DFT results

Task: estimate the PBE0-1/3+SOC result for FrBiBr6 (space group R-3) (+2.25% biaxial strain in the (11-20) plane, other dimensions held).
Answer: computed minimum direct band gap 2.602 eV

Task: estimate the TASK result for the yttrium scandium aluminum nitride YSc₂AlN₄ (space group No. 166) (+1.6% (101̄0) biaxial strain).
Answer: computed minimum direct band gap 2.078 eV